Calculations on V_{Si} in zinc-blende SiGe (an ordered alloy, charge +1, spin 1/2, about C3v symmetry, nucleus: Si with 4 Ge at 2.40 to 2.43 Å, 5.95 Å from the atom with the most spin, mean of 3 alike) with r2SCAN on HSE06 geometries (remark: sensitive to the k-mesh) yield a spin-up minus spin-down electron count in the atom's Voronoi cell of 0.023 electrons.